DFT results

Q: What does PBEsol's bands and phonons, by Fröhlich's formula give for monoclinic LaYO2(O2) in #8?
A: The Fröhlich coupling α of the more strongly coupled carrier is 3.8.